First-principles data

When the N_{C}-F_{C} complex in 4H-SiC (4H polytype, charge 0, C1 symmetry, atom: the defect's F, with 2 Si as neighbours) is calculated with r²SCAN, the largest wavenumber from the one-atom partial Hessian (rest of the lattice frozen) is 622 cm⁻¹, the Einstein wavenumber along the intermediate principal axis (all other atoms fixed) is 387 cm⁻¹ and the single-atom vibrational frequency in the softest direction with all other atoms frozen is 257 cm⁻¹.

We ran r²SCAN on the Hᵢ-C_{Si} complex in beta-Si₃N₄ (charge +1, C1 symmetry, atom: the defect's H, with 1 N as neighbours) and found that its largest wavenumber from the one-atom partial Hessian (rest of the lattice frozen) is 3502 cm⁻¹, its Einstein wavenumber along the intermediate principal axis (all other atoms fixed) is 1123 cm⁻¹ and its single-atom vibrational frequency in the softest direction with all other atoms frozen is 484 cm⁻¹.